compound; system; method; remark; standard deviation over samples of the lowest formation energy among all sites, charge +1 [eV]; standard deviation across samples of the formation energy at the most stable site in charge state -1 (hydride only for charge -1) [eV]
H_i in a-In-Sn-Zn-O (In:Sn:Zn = 1:1:1); E_F = E_CBM, μ = ½E(H2); HISS; "a learned potential made the glass; not checked against measurements"; 0.20; 0.26
H at an interstitial site in amorphous Sn-Zn oxide (Sn:Zn = 1:1 at. ratio); E_F = E_CBM, μ = ½E(H2); HSE06 (relaxed in HSE06); "a learned potential made the glass; not checked against measurements"; 0.09; 0.16